Calculated properties

## Th2ReN3 (space group No. 71)
HSE06, intrinsic part, bands filled at 300 K results
spin Hall conductivity (HSE06): 22 ħ/e S/cm
SHC for spin along the spin-current direction (HSE06): 83 ħ/e S/cm

## SrAu2Si2 (space group No. 139)
HSE06, intrinsic part, bands filled at 300 K results
spin Hall conductivity (HSE06): 141 ħ/e S/cm
SHC for spin along the spin-current direction (HSE06): 163 ħ/e S/cm

## BaAg2Bi2 (space group No. 129)
HSE06, intrinsic part, bands filled at 300 K results
spin Hall conductivity (HSE06): 453 ħ/e S/cm
SHC for spin along the spin-current direction (HSE06): 56 ħ/e S/cm

## Pt3Cd2Zn (space group No. 123)
HSE06, intrinsic part, bands filled at 300 K results
spin Hall conductivity (HSE06): 343 ħ/e S/cm
SHC for spin along the spin-current direction (HSE06): 9 ħ/e S/cm